{"compound": "diamond cubic Si", "space_group": "Fd-3m", "system": "vacancy–lithium complex (V_Si–Li_i), defect charge +1, total spin 1, approximate point group C3v", "method": "HSE06", "remark": "such values missed their lab check; not corrected for spin contamination", "zero-field splitting D (spin-spin part only) [MHz]": 1676, "size of the zero-field splitting E (spin-spin part only) [MHz]": 0.00}